Calculated properties

We ran HSE06 on the B_Al defect in wurtzite AlN (P6_3mc, No. 186) (in its lowest form at each charge) (remark: not checked against measurements) and found that its ΔE^f (q = 0, hydrostatic, ΔV/V_0 = -1.5%) is -207 meV, its ΔE^f (q = 0, hydrostatic, ΔV/V_0 = +1.5%) is 200 meV, its E_form(ε_biax = -2%) − E_form(ε_biax = 0), (001) plane, q = 0 is -437 meV, its E_form(ε_biax = +2%) − E_form(ε_biax = 0), (001) plane, q = 0 is 399 meV, its change in defect formation energy at -1% strain under uniaxial stress along [100] for charge state 0, most favorable orientation is -75 meV and its change in defect formation energy at +1% strain under uniaxial stress along [100] for charge state 0, most favorable orientation is 74 meV.
We ran HSE06 on the (N_O + Al_Zn) complex in monoclinic InGaZnO4 (P2/m, No. 10) (with its cations ordered, in its lowest form at each charge) (remark: not checked against measurements) and found that its ΔE^f (q = 0, hydrostatic, ΔV/V_0 = -1.5%) is -72 meV, its ΔE^f (q = 0, hydrostatic, ΔV/V_0 = +1.5%) is 72 meV, its E_form(ε_biax = -2%) − E_form(ε_biax = 0), (001) plane, q = 0 is -119 meV, its E_form(ε_biax = +2%) − E_form(ε_biax = 0), (001) plane, q = 0 is 141 meV, its ΔE^f (q = 0, σ ∥ [100], ε = -1%) is -25 meV and its ΔE^f (q = 0, σ ∥ [100], ε = +1%) is 26 meV.
We ran PBEsol on the Fe_Al defect in alpha-Al (remark: this method missed its lab check) and found that its change in defect formation energy at -1.5% volumetric strain under hydrostatic deformation is -103 meV, its change in defect formation energy at -2% biaxial strain in the (111) plane is -146 meV, its change in defect formation energy at -1% strain under uniaxial stress along [100] is -17 meV and its change in defect formation energy at +1% strain under uniaxial stress along [100] is 25 meV.
When Y on Ge's site in rutile GeO2 (P42/mnm) (in its lowest form at each charge) is calculated with HSE06 (remark: not checked against measurements), the hydrostatic strain-induced shift in formation energy for charge state q = -1 at ΔV/V = -1.5%, with E_F at the valence band maximum is 388 meV, the hydrostatic strain-induced shift in formation energy for charge state q = -1 at ΔV/V = +1.5%, with E_F at the valence band maximum is -371 meV, the E_form(ε_biax = -2%) − E_form(ε_biax = 0), (001) plane, q = -1, E_F = E_V is 604 meV, the E_form(ε_biax = +2%) − E_form(ε_biax = 0), (001) plane, q = -1, E_F = E_V is -455 meV, the strain-induced shift in formation energy for charge state q = -1 with E_F at the valence band maximum, uniaxial stress along [100], ε = -1% is 78 meV and the strain-induced shift in formation energy for charge state q = -1 with E_F at the valence band maximum, uniaxial stress along [100], ε = +1% is -69 meV.